Calculated properties

| formula | case | functional | remark | log10 of the uptake rate on H-terminated SiGe over that on SiO2 (400 °C) | log10 of the uptake rate on H-terminated SiGe over that on SiO2 (500 °C) | log10 of the uptake rate on H-terminated SiGe over that on SiO2 (600 °C) |
|---|---|---|---|---|---|---|
| Si0.5Ge0.5(100)-(2×1), with one H on each dimer atom versus amorphous SiO2 with 4.1 OH per nm² | initial uptake of methylsilane with no inhibitor, at 10 Pa precursor | transition-state theory on rev-vdW-DF2//r2SCAN+rVV10 (no better than guessing on published processes) | this method missed its lab check on sticking probabilities; first steps on ideal surfaces, not a film's selectivity; one patch of a glass that a learned potential made; the slab has a lower form; this approach missed its lab check on selectivity | -2.9 | -2.3 | -1.8 |